Simulation summary

Task: estimate the PBE0-D3(BJ)//ωB97X-D3(BJ) result for the electron-attachment-induced cleavage of vapor-phase SiH₃(NiPr₂) into neutral SiH₂(NiPr₂) and the atomic hydrogen anion (remark: not checked against measurements).
Answer: thermochemical reaction threshold ΔE(0 K) 2.97 eV

Q: What does r2SCAN+rVV10 give for wurtzite-structure Al₀.₆₇Sc₀.₃₃N with 12.5% cation-site occupancy by germanium and 4.17% charge-compensating metal-site vacancies (cell and ions relaxed to zero stress, single Al₂₄Sc₁₆Ge₆N₄₈ SQS cell)?
A: The average Bader charge per Al atom is 2.49 e, the average Bader charge per Sc atom is 1.89 e, the average Bader charge per Ge atom is 2.05 e and the average Bader charge per N atom is -2.13 e.

Task: estimate the r²SCAN result for wurtzite AlN alloyed with Y at 33.3% of the cation sites ((0001)-oriented film at +2% biaxial strain, single Al₃₂Y₁₆N₄₈ special quasirandom structure, monodomain) (remark: the same calculation in r2SCAN+rVV10 missed its lab check).
Answer: piezoelectric strain coefficient d33,f of a clamped thin film, normal to the film plane 11.19 pm/V

Q: What does optB88-vdW//rev-vdW-DF2 give for RuCl₄ adsorbate on RuAl(100), Al-terminated (remark: the same calculation in rev-vdW-DF2 missed its lab check on binding energies)?
A: The harmonic ΔG_ads at 200 °C, 10 Pa is -5.51 eV, the harmonic ΔG_ads at 300 °C, 10 Pa is -5.23 eV and the harmonic ΔG_ads at 400 °C, 10 Pa is -4.95 eV.

Task: estimate the PBEsol on HSE06 geometries result for tantalum at an interstitial site in monoclinic HfO₂ (space group P2₁/c) (charge -2, spin 1/2, about C1 symmetry, nucleus: Hf with 7 O at 2.09 to 2.26 Å, 2.86 Å from the atom with the most spin) (remark: this charge is never the stable one).
Answer: integrated spin magnetization in the atom's Voronoi volume 0.071 electrons

Q: What does r2SCAN-D4//ωB97X-D3(BJ) give for the gas-phase dissociative electron attachment e⁻ + TaCl4(OPh) → TaCl3(OPh) + Cl⁻ (remark: not checked against measurements)?
A: The thermochemical reaction threshold ΔE(0 K) is 0.46 eV.

Q: What does HSE06 on r2SCAN geometries give for an O atom (bonded to 3 In and 1 Zn; 3.88 Å from the defect) at an O vacancy (charge 0; the missing O was bonded to 2 In and 2 Zn; nearest metals Zn at 1.5 Å, In at 1.9 Å, In at 2.4 Å, Zn at 2.6 Å and Zn at 3.0 Å) in amorphous ternary oxide containing indium and zinc in a mole ratio of 1 to 3 (remark: such values missed their lab check; a learned potential made the glass; it may ionize in a larger cell; includes a lasting rearrangement of the glass)?
A: The C_Q(¹⁷O) is 1.86 MHz.

Task: estimate the HSE06 (partly with r2SCAN force constants) + T-matrix and Boltzmann transport result for Ca on In's site in ZnInGaO4 (space group R3m) (ordered model, charge -1, no free-carrier scattering, 1e20 defects/cm³, averaged over directions) (remark: the same calculation in r2SCAN missed its lab check on dopants that give free carriers; the real, disordered material conducts heat much less well).
Answer: lattice thermal conductivity at 300 K with defect scattering from the mass difference only 23.9 W m⁻¹ K⁻¹

Q: What does dielectric-dependent range-separated hybrid r2SCAN give for OH_S in free-standing monolayer 1T-ZrS₂ (remark: a shallow level, mostly set by the cell's size; depends on the cell's size; such values missed their lab check)?
A: The donor level (+/0) above E_v is 2.23 eV, the donor level (+/0) below E_c is 0.63 eV and the position of the +1/0 defect transition level relative to E_vac is -5.28 eV.

Task: estimate the rev-vdW-DF2 result for the reaction AlH3* + CuCl* → AlH3Cl* + Cu* on Al-terminated θ-CuAl2(001) (remark: this method puts whole depositions too far uphill; the surface itself rearranges).
Answer: reaction energy with each species adsorbed separately -0.10 eV

Q: What does scalar-relativistic r2SCAN give for the isolated neutral Be–Ba diatomic system (spin-polarized (unrestricted), lowest state found)?
A: The net number of unpaired spins at a separation of 2 Å is 2, the net number of unpaired spins at a separation of 2.2 Å is 2, the net number of unpaired spins at a separation of 2.4 Å is 2 and the net number of unpaired spins at a separation of 2.6 Å is 2.

Q: What does optB86b-vdW give for a bilayer of GaSe-type In2SSe (Se-In-In-S from the bottom) on InSe midway between AbbA BccB and AbbA CaaC stacking (stacking listed bottom to top, anions in uppercase, layers strained to a common in-plane lattice constant) (remark: not checked against measurements)?
A: The potential step ΔV (upper minus lower vacuum) is -232.4 mV.

Task: estimate the ωB97M-V//ωB97X-D3(BJ) result for the gas-phase ion-pair formation e⁻ + TaCl4(NEt2) → TaCl4⁻ + NEt2⁺ (rearranged) + e⁻ (remark: not checked against measurements; a ground state's spin is unsure).
Answer: thermochemical reaction threshold ΔE(0 K) 6.38 eV

Q: What does rev-vdW-DF2 give for the reaction RuO3* → RuO2* + O* on Ru(0001) precovered with 7.9 CO per nm² (1.02 nm² cell) (remark: this method missed its lab check on clean surfaces' barriers; any barrier to entering the layer is left out)?
A: The transition-state energy referenced to the vapour-phase reactant is -3.96 eV.

Task: estimate the PBEsol + Landauer transport result for Mo substituting for Si at the asymmetric 60° grain boundary (-9 3 4)/(-5 -1 20) in C11b MoSi2 (lowest-energy configuration found, 6.63 antisites/nm²) (remark: the same calculation in r2SCAN missed its lab check on pure metals' clean boundaries; includes any change in the boundary's own structure; a lower structure may exist; sensitive to the cell, as the crystal has few channels).
Answer: RA_doped − RA_clean 11.4 fΩ m²

Q: What does harmonic transition-state theory on RPBE//rev-vdW-DF2 give for the MoO₂F₂ + B → MoO₂F + BF reaction with all species adsorbed on Mo(110) (remark: the barrier may be too low, as DFT didn't follow the whole path)?
A: The log10 of the reverse reaction rate per site in s⁻¹ at unit coverages and 300 °C is 1.4.

Q: What does ωB97X-D3(BJ) give for gaseous CFBr (name: bromofluoromethylene)?
A: The net Hirshfeld charge on the C atom is 0.02 e, the net Hirshfeld charge on the F atom is -0.01 e and the net Hirshfeld charge on the Br atom is -0.01 e.

Q: What does r2SCAN+rVV10 give for the reaction EtOH → C2H5O* + H* (by C-H scission, on the surface's metal atoms; EtOH = ethanol) on clean TiN(100) (surface cell area 1.16 nm²)?
A: The C–H separation at the saddle point for the bond that breaks is 1.65 Å and the lower bound on the imaginary frequency of the transition state is 968 1/cm.

Q: What does r2SCAN+rVV10 give for the reaction O-H* + Ru(tmm)(CO)3 → O-Ru(CO)3(tmm·H)* (Ru(tmm)(CO)3 = tricarbonyl(trimethylenemethane)ruthenium) at a full inhibitor layer of 1,2,4-triazole (bound by triazole + OH* → C2H2N3* + H2O; 3.4 per nm²), less one molecule per cell, on a-SiO₂ (4.1 OH/nm²) (surface cell area 1.45 nm²) (remark: one patch of a glass that a learned potential made; the slab has a lower form)?
A: The q_Bader of the reacting O atom at the transition state is -1.53 e, the q_Bader of the reacting H atom at the transition state is 0.31 e, the q_Bader of the reacting Ru atom at the transition state is 0.96 e and the q_Bader of the reacting C atom at the transition state is -0.22 e.

Task: estimate the BEEF-vdW on rescaled rev-vdW-DF2 geometries result for atomic boron incorporated interstitially just below the (111)-oriented Al surface (areal boron concentration 2.0 nm⁻², lowest-energy configuration with the atom in the first 2.15 Å below the surface) (remark: the same calculation in rev-vdW-DF2 missed its lab check on pure metals; reference state: a whole plane shifted sideways, so it may depend on the slab's size).
Answer: energy relative to adsorbed B -0.24 eV

Q: What does RPBE//r2SCAN+rVV10 give for the reaction MoO2Cl2 → MoOCl2* + O* on clean TiC(100) (surface cell area 1.21 nm²) (remark: r2SCAN+rVV10 missed its lab check on barriers; a higher saddle may lie on the way)?
A: The energy barrier with respect to the adsorbed state is 1.52 eV and the ΔE‡ relative to the separated reactants is 0.08 eV.

Q: What does binary-encounter-Bethe (BEB) theory on Hartree-Fock orbitals with an ωB97M-V threshold give for gaseous SiMe2 (name: dimethylsilicon) (remark: not checked against measurements)?
A: The Maxwellian-averaged ionization rate coefficient at an electron temperature of 2 eV is 6.2e-16 m³/s, the Maxwellian-averaged ionization rate coefficient at an electron temperature of 3 eV is 3.6e-15 m³/s, the Maxwellian-averaged ionization rate coefficient at an electron temperature of 5 eV is 1.8e-14 m³/s and the Maxwellian-averaged ionization rate coefficient at an electron temperature of 10 eV is 8e-14 m³/s.

Task: estimate the HSE06 on r2SCAN geometries result for an O atom (of a hydroxyl; neighbours Zn at 1.98 Å (which has 4 O), In at 2.19 Å (5 O), In at 2.53 Å (6 O); H at 0.970 Å; 0.97 Å from the defect) at interstitial H (charge +1; as a hydroxyl; nearest metals Zn at 2.3 Å, In at 2.6 Å, In at 2.8 Å, Ga at 2.8 Å and Zn at 3.3 Å) in amorphous In-Ga-Zn oxide (In:Ga:Zn = 1:1:2) (remark: such values missed their lab check; a learned potential made the glass).
Answer: C_Q(¹⁷O) -6.29 MHz and electric field gradient asymmetry parameter 0.33

Q: What does rev-vdW-DF2 give for SiFI3 adsorbed on Si/Ti-terminated Ti5Si3(0001) (remark: some starts fell apart, so it may be short-lived)?
A: The shortest interfacial I–Ti bond, adsorbate I to surface Ti is 2.81 Å, the adsorbate F–Si bond length is 1.62 Å and the adsorbate Si–I bond length is 2.66 Å.

Task: estimate the r2SCAN+rVV10 result for atomic N adsorbed on diamond(100)-(2×1), with one H on each dimer atom (θ = 0.99 nm⁻²) (remark: at best metastable, as a reacted form is lower in r2SCAN+rVV10).
Answer: Bader net charge on the adsorbed molecule or its fragments -0.03 e, vacuum energy level shift on adsorption 0.06 eV and unsigned net spin moment of the adsorbate by Hirshfeld population analysis 2.89 Bohr magnetons

Task: estimate the r2SCAN+rVV10 result for the reaction P (adatom) + Si (top layer) → P (top layer) + Si (adatom) (an adatom's exchange into the top layer) on clean Si(001)-2x1 with its in-plane lattice constant changed by +1.5% (2.44 nm² supercell) (remark: a bare dimer is flat rather than buckled in some state; on this stretched face a flat dimer may be lower).
Answer: change in activation barrier due to zero-point energy -0.02 eV and difference in zero-point energy between products and reactants (products minus reactants) -0.01 eV

Task: estimate the ωB97M-V/SMD//B3LYP-D4 result for the combined attack of HF(aq) and H₃O⁺(aq) that cleaves the Si–N bond in silicon nitride modeled as the cluster Si(NH₂)₃-NHSiH₃ (explicit solvation by 3 extra waters, 1 molar etchant in preassociated form, associative channel) (remark: this method missed its lab check).
Answer: electronic energy of the adduct (third intermediate) referenced to the infinitely separated reactants -253.0 kJ mol⁻¹, relative electronic energy of the H-transfer transition state TS4 (separated reactants as zero) -205.9 kJ mol⁻¹, E_rel of intermediate 4 (adduct, electronic energy, zero at isolated reactants) -206.8 kJ mol⁻¹, electronic energy of the fifth transition state relative to the separated reactants (H transfer) -194.7 kJ/mol, ΔE_elec(separated reactants → adduct IM5) -221.7 kJ mol⁻¹ and electronic energy of the sixth transition state relative to the separated reactants (Si-N breaks) -193.6 kJ/mol

Task: estimate the transition-state theory on optB88-vdW//r2SCAN+rVV10 (no better than guessing on published processes) result for the initial uptake of trichloro(cyclopentadienyl)hafnium after the inhibitor bis(dimethylamino)dimethylsilane (100 Pa; a layer with a one-molecule gap in each cell wherever it stays) on bare W(110) surface relative to amorphous SiO₂ with 4.1 OH nm⁻² (precursor partial pressure 10 Pa) (remark: r2SCAN+rVV10 missed its lab check on sticking probabilities; first steps on ideal surfaces, not a film's selectivity; one patch of a glass that a learned potential made; the slab has a lower form; this approach missed its lab check on selectivity; uptake on SiO2 may be too high; uptake on W(110) may be too high).
Answer: log10 uptake rate on W(110) minus log10 uptake rate on SiO₂ at 150 °C 2.1, log10 uptake rate on W(110) minus log10 uptake rate on SiO₂ at 250 °C 2.7 and log10 uptake rate on W(110) minus log10 uptake rate on SiO₂ at 350 °C 3.0

Q: What does transition-state theory on r2SCAN+rVV10 give for the reaction O-H* + Hf(NMe2)4 → O-Hf(NMe2)3* + HNMe2 (Hf(NMe2)4 = tetrakis(dimethylamido)hafnium) at a full inhibitor layer of aniline (bound by aniline + OH* → C6H6N* + H2O; 2.7 per nm²), less one molecule per cell, on amorphous MoO3 with 4.1 OH per nm² (a model of molybdenum's native oxide) (1.46 nm² cell, gas at 10 Pa) (remark: not checked against measurements; from a constrained structure, not a true saddle; one patch of a glass that a learned potential made; the true top may be higher; with estimated vibrations)?
A: The lg(r_net / s⁻¹) per site, competing pathways excluded, T = 150 °C is 4.1, the lg(r_net / s⁻¹) per site, competing pathways excluded, T = 250 °C is 4.1 and the lg(r_net / s⁻¹) per site, competing pathways excluded, T = 350 °C is 4.0.

Task: estimate the PBEsol ΔSCF on r2SCAN+rVV10 geometries result for an O atom (bonded to H and C) of intact adsorbed HCOOH on bare Si(100), with buckled dimers (p(2×2)) (coverage 0.85 per nm²) (remark: at best metastable, as a reacted form is lower).
Answer: oxygen 1s ionisation energy referred to the adsorbate-free surface's vacuum level after calibration against a single measured line 537.15 eV

Q: What does rev-vdW-DF2 give for Ti(CH3CH(CH2)CH3)F3 adsorbed on Al-terminated γ-TiAl(110)?
A: The longest Ti–F bond in the adsorbed species is 2.05 Å.

Task: estimate the RPBE//rev-vdW-DF2 result for the elementary step *SiCl₂N(C(CH₃)(NCH(CH₃)₂))(CH(CH₃)₂) → *iPr-amd + *SiCl₂ on NiSi(111) (Ni/Si-terminated) (iPr-amd: N,N'-diisopropylacetamidinate) (remark: not checked against measurements).
Answer: reaction energy with each species adsorbed separately -0.61 eV